Simulation summary

According to SevenNet-0 (machine-learned potential), PbSrTiSnO6 (space group P4/mmm, No. 123) has a ΔE_f of -2.3 eV atom⁻¹.